tetragonal scheelite BiVO₄
functional: r2SCAN meta-GGA
net magnetization: 0.0 μ_B/atom

Li2BaGeS4 (space group I-42m)
functional: r2SCAN meta-GGA
net magnetization: 0.0 μ_B/atom

La3Bi2Te (space group Immm)
functional: r2SCAN meta-GGA
net magnetization: 0.0 μ_B/atom

GaSi4C4N (space group R3m)
functional: r2SCAN meta-GGA
net magnetization: 0.0 μ_B/atom

CaCo₆O₁₂ (space group C2/m)
functional: r2SCAN+U
net magnetization: 0.0 μ_B/atom

Ag₃Au₃In (space group Cm)
functional: r2SCAN meta-GGA
net magnetization: 0.0 μ_B/atom

ordered Cs₀.₅K₀.₅InSb₄ (space group Pmn2₁)
functional: r2SCAN+rVV10
net magnetization: 0.0 μ_B/atom

ordered RuIn₀.₅Ga₂Al₀.₅ (space group Pnnm)
functional: r2SCAN meta-GGA
net magnetization: 0.0 μ_B/atom

CsZnGaAs₂ (space group Pnma)
functional: HSE06+D3
net magnetization: 0.0 μ_B/atom

Fe2Pt3Sn (space group Cmmm)
functional: r2SCAN meta-GGA
net magnetization: 1.1 μ_B/atom

Lu2ZrN3 (space group P-3m1)
functional: r2SCAN meta-GGA
net magnetization: 0.0 μ_B/atom

HgCdAsBr (space group Pmma)
functional: r2SCAN+rVV10
net magnetization: 0.0 μ_B/atom

CuInSi₂P₄ (space group I-42m)
functional: HSE06+D3
net magnetization: 0.0 μ_B/atom

CuPt₂GaO₆ (space group C2/m)
functional: r2SCAN+U
net magnetization: 0.0 μ_B/atom

Ti₄AlSiN₂ (space group Pmma)
functional: r2SCAN meta-GGA
net magnetization: 0.0 μ_B/atom

Hf₂V₂O₉ (space group Cmce)
functional: r2SCAN+U
net magnetization: 0.0 μ_B/atom

SiC (space group Pbca)
functional: r2SCAN meta-GGA
net magnetization: 0.0 μ_B/atom

L12 Fe₃Al (space group Pm-3m)
functional: r2SCAN meta-GGA
net magnetization: 1.8 μ_B/atom
observed: Fe3Al (Fm-3m): saturation moment per atom = 1.3 μB

InSbSi₂Te₆ (space group R3)
functional: r2SCAN+rVV10
net magnetization: 0.0 μ_B/atom

CuAsS₂ (space group R-3)
functional: r2SCAN+rVV10
net magnetization: 0.0 μ_B/atom

SrWSiN4 (space group P63)
functional: r2SCAN meta-GGA
net magnetization: 0.0 μ_B/atom

CsCu₂NbTe₄ (space group Ama2)
functional: r2SCAN+rVV10
net magnetization: 0.0 μ_B/atom

V₂Ru₄ZnSn (space group P4/mmm)
functional: HSE06 hybrid DFT
net magnetization: 0.0 μ_B/atom

Ag₃Cd₃Ga₁₁Te₂₀ (space group R3)
functional: r2SCAN+rVV10
net magnetization: 0.0 μ_B/atom